Simulation summary

When ML WS2 atop polar ML CuGaP2Se6 (2×2/1×1 stacking, polar layer strained to match, polarization pointing toward WS2 on its Cu side) is calculated with r²SCAN+rVV10 (remark: not checked against measurements), the binding energy per area between adjacent layers is 17.69 meV Å⁻², the perpendicular distance between facing atomic planes of neighbouring layers is 3.390 Å, the electrostatic potential offset of the upper vacuum from the lower vacuum is 0.301 V and the electron transfer to WS2 from the polar layer is 2.31 ×10¹² cm⁻².
When the cyclic adsorbate cyclo[CCCHCHCH] on a Mo(111) slab is calculated with RPBE//rev-vdW-DF2 (remark: the same calculation in rev-vdW-DF2 missed its lab check), the E_f (vs. CH4(g), H2(g)) is 5.67 eV.
When the Ta(i) defect in tellurantimony (antimony(III) telluride) is calculated with r²SCAN+rVV10 (remark: this charge state isn't settled), the Bader charge of the Ta atom in charge state +1 is 1.16 e.
We ran RPBE//rev-vdW-DF2 on the reaction SiH2I2* → SiHI2* + H* on Si-terminated MnP-type RhSi(011) (axes b < a < c) (remark: not checked against measurements) and found that its energy change of the surface reaction, each species adsorbed on its own is -1.32 eV.
When a surface Zr atom (bonded to 5 O, and to Cl of the adsorbate; 0.8 Å below the adsorbate-free surface's top heavy atom) beside reacted AlCl3 (split into AlCl2 (on O and Zr) and Cl (on Zr)) on clean monoclinic ZrO2(-111) surface (0.75 nm⁻² coverage) is calculated with PBEsol ΔSCF on r²SCAN+rVV10 geometries (remark: its lab check passed, but had no case like this; other products may be lower; less sure for a transition metal in a compound), the XPS chemical shift of Zr 3d5/2 from the substrate component is -0.03 eV.
When an isolated pair of neutral Hg atoms (lowest electronic state found, relative to the separate atoms) is calculated with scalar-relativistic CCSD(T) (remark: not checked against measurements), the E_int at R = 0.45 Å is 8314.2 eV, the E_int at R = 0.9 Å is 629.1 eV, the E_int at R = 1 Å is 399.5 eV, the E_int at R = 1.1 Å is 259.9 eV, the E_int at R = 1.2 Å is 170.6 eV and the E_int at R = 1.3 Å is 113.7 eV.
When a Ga atom (bonded to 4 O; 3.04 Å from the defect) at an O vacancy (charge +2; the missing O was bonded to 1 In and 3 Ga; nearest metals Ga at 2.2 Å, In at 2.3 Å, Ga at 2.5 Å, Ga at 2.6 Å and Ga at 3.0 Å) in amorphous indium gallium zinc oxide with an atomic ratio of In:Ga:Zn = 1:3:2 is calculated with HSE06 on r²SCAN geometries (remark: such values missed their lab check; a learned potential made the glass), the ⁷¹Ga QCC (C_Q) is 12.9 MHz.
When a B1-MgO/B1-BeO (110) superlattice (P1 phase, 2/2 stacking of cation planes, no applied stress) is calculated with r²SCAN+rVV10 (remark: not checked against measurements; the rock-salt cell is probably only metastable), the VBM O fraction is 0.97, the O weight at the conduction band minimum (CBM) is 0.54, the Be weight at the conduction band minimum (CBM) is 0.23 and the Mg weight at the conduction band minimum (CBM) is 0.23.
We ran B2GP-PLYP-D3(BJ)//ωB97X-D3(BJ) on the gas-phase dissociative ionization e⁻ + tBuSH → tBu + SH⁺ + 2 e⁻ (parent molecule: tert-butanethiol) (remark: not checked against measurements) and found that its minimum energy thermochemically required for the reaction at 0 K is 13.25 eV.
We ran r²SCAN+rVV10//rev-vdW-DF2 on an adlayer of NiCp on Al/Ni-terminated NiAl(110) (supercell area of 1.64 nm²) (remark: not checked against measurements) and found that its E_f per adsorbate at 4.3 nm⁻² (average, referenced to Ni(s), CH4(g) and H2(g)) is 6.17 eV.
We ran r²SCAN (VASP) on substitutional Te on the Ru site at the (111) intrinsic stacking fault in ruthenium [Fm-3m, No. 225] (remark: not checked against measurements; the reference site may not be converged) and found that its E_seg at the site nearest the fault plane, negative for binding is 0.852 eV and its segregation energy at the lowest-energy site near the fault (negative = bound) is -0.026 eV.
When the reaction 1/2 H2(g) → H(surface) on H/InP(110) with 8.2 H atoms nm⁻² adsorbed on the originally clean surface (1.47 nm² supercell) is calculated with HSE06//r²SCAN+rVV10 (remark: r2SCAN+rVV10 missed its lab check on metals), the average reaction energy from zero to this coverage is -0.23 eV and the mean energy of reaction for raising the coverage from 5.4 per nm² to this value is -0.28 eV.